First-principles data

* Lu3TlC in Pm-3m: DFT (PBEsol) ν (Hill average) 0.171, polycrystalline longitudinal sound velocity 4.114 km/s, S-wave velocity of the polycrystalline material 2.593 km/s, elastic Debye temperature θD 307.9 K
* CaSrSTe in R3m: optB88-vdW (remark: without LO-TO splitting) highest Γ-point phonon frequency 219 cm⁻¹
* Pt3In2S2 in R-3m, constrained to the Rh3In2S2 lattice: hybrid DFT (HSE06) electronic DOS in a window of about ±0.2 eV centered on the Fermi energy 0.346 states/eV per atom
* Sr2TeBr2 in R-3m, +2.25% axial strain in the [0001] direction: HSE06+D3 (remark: without LO-TO splitting) highest Γ-point phonon frequency 160 cm⁻¹